Simulation summary

[DFT-PBEsol] CsScMnI6 in P312, #149: formation enthalpy = -1.2 eV/atom